Simulation summary

| Formula | Space group | Functional | Remark | Mixing energy relative to MoRu2Si and MoRh2Si in the P4/mmm structure [meV/atom] |
|---|---|---|---|---|
| MoRuRhSi | I4/mmm | DFT-HSE06 | doubtful: the cell and its end members may not have kept one structure | -34.75 |
| Mo2Ru3RhSi2 | I4mm | PET-OMat-S (machine-learned potential) | doubtful: the cell and its end members may not have kept one structure | -18.25 |